{"compound": "adsorbed COH on Al/Sc-terminated Al3Sc(111)", "method": "rev-vdW-DF2", "net Bader charge of the adsorbate [e]": -1.74, "Δφ on adsorption at 1.16 nm² per adsorbate [eV]": -0.11, "highest harmonic vibrational frequency of the adsorbate [cm^-1]": 3549}
{"compound": "hydroxylated monoclinic ZrO2(-111), with 4.5 bridging OH per nm²", "system": "reaction O-H* + HfI4 → O-HfI3* + HI, 1.33 nm² cell", "method": "HSE06-D3(BJ)//r²SCAN+rVV10", "remark": "not checked against measurements; other bonds change too", "ΔE, separated reactants → adsorbed products [eV]": -2.87, "energy of the separated products relative to the separated reactants [eV]": -2.14, "desorption energy of the gaseous by-product [eV]": 0.73}
{"compound": "RuAl", "space_group": "Pm-3m", "system": "free-standing 1.94 nm thick (100) film, 13 atomic layers, both faces Al-terminated", "method": "PBEsol on rescaled r²SCAN geometries", "remark": "this method missed its lab check on elements' work functions", "WF [eV]": 3.24}
{"compound": "ditantalum silicide (Ta2Si)", "space_group": "I4/mcm", "system": "Si_i defect", "method": "RPBE", "remark": "not checked against measurements", "E_f,eff (300 °C, stoichiometric composition) [eV]": 4.97}
{"compound": "activated complex in the gas-phase protolytic reaction between SiH2I2 and HI that yields SiHI3 and H2", "system": "singlet PES", "method": "ωB97X-D3(BJ)", "abs(ν_imag) [cm^-1]": 752, "length of the additional Si-H bond between the two reactants [Å]": 1.79, "Mayer bond order of the extra silicon–hydrogen bond connecting the two reactant fragments": 0.24, "Hirshfeld fragment charge (first reactant) [e]": 0.16}
{"compound": "bare r-GeO2(110) (r = rutile)", "system": "reaction Ge* + HCOOH(g) → Ge(HCOO)* + H* (on O) at a top Ge atom (originally bonded to 5 O), surface area of 1.43 nm² per cell", "method": "rev-vdW-DF2//r²SCAN+rVV10", "remark": "not checked against measurements; sensitive to the slab's thickness", "ΔE_uptake of the ligand [eV]": -2.10}
{"compound": "Ni(CH2CHCH2)2* → Ni(CH2CHCH2)* + CH2CHCH2* on Al/Ni-terminated NiAl(110)", "method": "r²SCAN+rVV10//rev-vdW-DF2", "remark": "this method puts whole depositions too far uphill", "Δ_rE for separately adsorbed species [eV]": -0.48}
{"compound": "decomposition of surface-bound NH3 to surface-bound NH2 and H on Mo(110) with 12.5 coadsorbed CO per nm²", "system": "in-plane cell area 1.12 nm²", "method": "optB88-vdW//rev-vdW-DF2", "remark": "the same calculation in rev-vdW-DF2 missed its lab check on clean surfaces' barriers", "transition-state energy relative to the adsorbed reactant [eV]": 1.23, "transition-state energy relative to that on the clean surface, both referenced to the gas phase [eV]": 0.68}
{"compound": "zinc oxide (ZnO)", "space_group": "P6_3mc", "system": "wurtzite, (10-10)[-12-10] shear, all other stress components relaxed", "method": "r2SCAN", "initial shear modulus [GPa]": 41}
{"compound": "Co(CH2CHCH2)(CO)* → Co(CH2CHCH2)* + CO* on Al/Co-terminated CoAl(110)", "method": "rev-vdW-DF2", "remark": "this method missed its lab check; the program warned about an electronic state", "transition-state energy relative to the adsorbed reactant [eV]": 0.33}
{"compound": "ZrO2:(Y,Nb) in the polar Pca2₁ phase, on 3.12% and 3.12% of cation sites respectively", "system": "relaxed lattice parameters and positions (zero stress), one Zr30YNbO64 SQS, no configurational averaging", "method": "r²SCAN+rVV10", "remark": "not checked against measurements", "calculated band gap (counting any defect levels) [eV]": 3.57}
{"compound": "gaseous HOB(OH)B(O)OH", "method": "ωB97M-V//ωB97X-D3(BJ)", "remark": "not checked against measurements", "adiabatic ionization energy (AIE) including structural rearrangement of the cation [eV]": 4.85}
{"compound": "initially bare GaAs(110), after adsorbing 17.7 Cl per nm²", "system": "1.35 nm² cell", "method": "r²SCAN+rVV10", "remark": "a rebuilt layer, which a real surface needn't reach; from a provisional projection", "pre-modification mean ICOHP of the back bonds to As that survive, at surface Ga that becomes bonded to 1 added Cl [eV]": -4.89, "post-modification mean ICOHP of surviving back bonds to As at surface Ga bonded to 1 added Cl [eV]": -4.99}
{"compound": "2-atom Mn cluster on the bare, p(2×2)-reconstructed Ge(100) surface with buckled dimers", "system": "putative ground state, reactive adsorption included", "method": "r²SCAN+rVV10", "remark": "it reacts with the surface, and a lower structure may well be missing; its magnetic state differs between methods", "shortest Mn-Mn distance in the cluster [Å]": 2.92, "shortest interatomic distance to Ge in the surface [Å]": 2.56, "net Bader charge of the cluster [e]": 1.47, "Hirshfeld net spin population N↑ − N↓ of the cluster [Bohr magnetons]": 8.3, "metal–support adhesion energy of the whole cluster, with the free cluster held in its adsorbed shape (positive if bound) [eV]": 5.28}
{"compound": "amorphous HfO2 with 6.7 F/nm²", "system": "reaction Hf(acac)4* → Hf vacancy + Hf(acac)4(g) at a top Hf atom (originally bonded to 5 F and 1 O), surface area of 1.19 nm² per cell", "method": "r²SCAN+rVV10", "remark": "not checked against measurements; a state may be metastable; crowded by its periodic images; one patch of a glass that a learned potential made; the surface is metastable, as it has a lower form", "ΔE_des of the etch product [eV]": 4.64}
{"compound": "OH-terminated amorphous SiO2 (4.1 OH nm⁻²)", "system": "reaction O-[C4H12NSi]* + Hf(MeCp)2Me2 → O-Hf(MeCp)2Me* + [C4H12NSi]Me (Hf(MeCp)2Me2 = dimethylbis(methylcyclopentadienyl)hafnium) at a full inhibitor layer of bis(dimethylamino)dimethylsilane (bound by SiMe2(NMe2)2 + H* → SiC4H12N* + C2H7N; 2.1 per nm²), A = 1.45 nm² per cell", "method": "HSE06-D3(BJ)//r²SCAN+rVV10", "remark": "not checked against measurements; one patch of a glass that a learned potential made; the slab has a lower form", "ΔE, separated reactants → adsorbed products [eV]": 0.27, "energy of the separated products relative to the separated reactants [eV]": -0.21}
{"compound": "SiO2 on Si3N4", "system": "Si atom (bonded to 4 N at 1.67 to 1.82 Å; 3.1 Å from the defect's centre; 6.9 Å into the amorphous Si3N4 from the interface) at an N vacancy (charge +1; 4.6 Å into the amorphous Si3N4 from the interface) in a stack", "method": "r²SCAN ΔSCF on HSE06 geometries", "remark": "atoms' shifts narrowly missed their lab check; one small model of the interface; the frozen core made Si's shifts 12% too large in test molecules; not converged with the cell's size", "Si 2p core-level shift relative to the same atom in the defect-free structure [eV]": 0.03}
{"compound": "gaseous InFI2", "system": "name: fluorodiiodoindium", "method": "ωB97X-D3(BJ)", "zero-point vibrational energy [eV]": 0.082}
{"compound": "bare a-InGaZnO4", "system": "surface O atom (bonded to Ga, and to C of the adsorbate; 0.3 Å above the adsorbate-free surface's top heavy atom) beside intact adsorbed C2H4, 0.86 nm⁻² coverage", "method": "HSE06 ΔSCF on r²SCAN+rVV10 geometries", "remark": "its lab check passed, but had no case like this; one small patch, and a learned potential made the glass; a bond of the surface opens", "O 1s BE (vs. E_vac of the adsorbate-free surface, one-point calibration to experiment) [eV]": 536.51, "O 1s core-level shift with respect to the substrate line [eV]": 0.46}
{"compound": "amorphous In-Ga-Zn-O (In:Ga:Zn = 2:3:1)", "system": "O atom (bonded to 1 In, 1 Ga and 1 Zn; 3.52 Å from the defect) at an O vacancy holding one H (charge +1; as H on metal; the missing O was bonded to 2 In and 1 Ga; nearest metals Ga at 1.7 Å, In at 2.1 Å, In at 3.3 Å, In at 3.5 Å and Ga at 3.6 Å)", "method": "r2SCAN", "remark": "not checked against measurements; a learned potential made the glass; without the cell's charged background, about 0.2 eV higher per unit of positive charge; with the core hole its sign may differ", "initial-state O 1s binding energy relative to the average for oxygen in the defect-free film [eV]": -0.27, "ΔE_B(O 1s, initial state) with respect to the same site in the defect-free cell [eV]": -0.01}
{"compound": "Ba5Ga5Pb", "space_group": "P-6m2", "system": "structure optimized with r2SCAN", "method": "r²SCAN with spin–orbit coupling + Boltzmann transport with a constant mean free path", "remark": "the same calculation in r2SCAN missed its lab check; may not be converged", "ordinary R_H at 295 K (H ∥ a, low-field limit, negative if electron-like) [×10⁻¹⁰ m³/C]": 14.1, "295 K low-field ordinary Hall coefficient (B along c, electrons negative, holes positive) [×10⁻¹⁰ m³/C]": -4.01, "ordinary R_H at 295 K (low-field limit, directional average, negative if electron-like) [×10⁻¹⁰ m³/C]": 8.04}
{"compound": "neutral Co atom interacting with a neutral In atom in vacuum", "system": "pair energy minus the sum of the isolated-atom energies, lowest state found", "method": "scalar-relativistic MP2", "remark": "not checked against measurements; less sure, as one determinant describes the pair poorly; far from CCSD(T), as second order isn't enough", "interaction energy ΔE_int at 1.8 Å [eV]": -0.068}
{"compound": "amorphous In-Ga-Zn-O (In:Ga:Zn = 4:1:1)", "system": "O atom (bonded to 2 In and 1 Ga; to 2 In, 1 Ga and 1 Zn without the defect; 2.81 Å from the defect) at an O vacancy holding two H (charge +2; as one H on metal and a hydroxyl; the missing O was bonded to 2 In, 1 Ga and 1 Zn; nearest metals In at 1.6 Å, Ga at 2.4 Å, In at 2.5 Å, Zn at 2.8 Å and In at 3.7 Å)", "method": "LAK on r²SCAN geometries", "remark": "such values missed their lab check; a learned potential made the glass", "¹⁷O quadrupolar coupling constant C_Q [MHz]": 4.47}
{"compound": "amorphous In-Ga-Zn-O (In:Ga:Zn = 2:2:1)", "system": "O atom (bonded to 3 In; 3.00 Å from the defect) (the lower in coupling of 2 such) at interstitial H (charge -1; as H on metal; nearest metals In at 1.8 Å, Ga at 2.7 Å, In at 2.9 Å, Ga at 3.3 Å and Ga at 3.7 Å)", "method": "LAK on r²SCAN geometries", "remark": "such values missed their lab check; a learned potential made the glass; usually not the lowest form at this charge; includes a lasting rearrangement of the glass", "¹⁷O quadrupolar coupling constant C_Q [MHz]": 3.52}